Computed values

oxidative addition of HF to Rh(C2H4)(acac) in the gas phase, giving RhH(C2H4)(acac)F, acac: acetylacetonate; ωB97X-D3(BJ); first reactant's Hirshfeld charge on rhodium 0.33 e; length of the reacting F–H bond in the second reactant 0.93 Å; Mayer's bond order for the reacting fluorine-hydrogen bond in the second-listed reactant 0.97; q_Hirshfeld(F) in reactant 2 -0.22 e
gas-phase oxidative addition of CH4 at Rh(hfac)(CO)2 to form RhH(hfac)(CH3)(CO)2, hfac: hexafluoroacetylacetonate; ωB97X-D3(BJ); first reactant's Hirshfeld charge on rhodium 0.25 e; length of the reacting C–H bond in the second reactant 1.10 Å; Mayer's bond order for the reacting carbon-hydrogen bond in the second-listed reactant 1.00; q_Hirshfeld(C) in reactant 2 -0.17 e
the gas-phase oxidative addition Rh(C2H4)Cp + Cl2 → Rh(C2H4)CpCl2; ωB97X-D3(BJ); first reactant's Hirshfeld charge on rhodium 0.31 e; second-reactant Cl-Cl bond length for the bond that reacts 1.98 Å; MBO(Cl–Cl) for the reacting bond in the second reactant 1.10; Hirshfeld charge q(Cl) at the reaction centre of the second reactant 0 e